Simulation summary

PBE0-D3(BJ)/SMD//B3LYP-D4 with no outer waters gives the aqueous conversion of [Zr(CH3O3S)(OH)3(H2O)2] (distorted octahedral, singlet, ligand bound by 1 sulfuryl O) to [Zr(CH3O3S)(OH)3(H2O)3] (capped octahedral, singlet, ligand bound by 1 sulfuryl O) (balanced by liquid water; ligand, in any protonation state: methanesulfonate) (remark: not checked against measurements) a standard Gibbs energy change (ΔG°, 25 °C) of 28.6 kJ mol⁻¹.
ωB97M-V/SMD//B3LYP-D4 with no outer waters gives the aqueous conversion of [ReO3Cl(H2O)2] (distorted octahedral, singlet) to [ReO3Cl(H2O)] (trigonal bipyramidal, singlet) (balanced by liquid water) (remark: not checked against measurements) a standard Gibbs energy change (ΔG°, 25 °C) of 2.0 kJ mol⁻¹.
ωB97M-V/SMD//B3LYP-D4 with 12 explicit outer waters and a learned potential's vibrations gives the aqueous conversion of [InF2(H2O)4]⁺ (octahedral, singlet) to [InF2(H2O)5]⁺ (pentagonal bipyramidal, singlet) (balanced by liquid water) (remark: not checked against measurements; unsure by about 10 kJ/mol) a standard Gibbs energy change (ΔG°, 25 °C) of 25.0 kJ mol⁻¹.
r2SCAN-D4/SMD//B3LYP-D4 with no outer waters predicts that the aqueous conversion of [Mn(C2H6O7P2)(H2O)4] (octahedral, sextet, ligand bound by 2 phosphoryl O, protonated at alcohol O and phosphoryl O ×2) to [Mn(C2H6O7P2)(H2O)3] (trigonal bipyramidal, sextet, ligand bound by 2 phosphoryl O, protonated at alcohol O and phosphoryl O ×2) (balanced by liquid water; ligand, in any protonation state: 1-hydroxyethane-1,1-diphosphonate) (remark: not checked against measurements) has a standard Gibbs energy change (ΔG°, 25 °C) of 15.7 kJ mol⁻¹.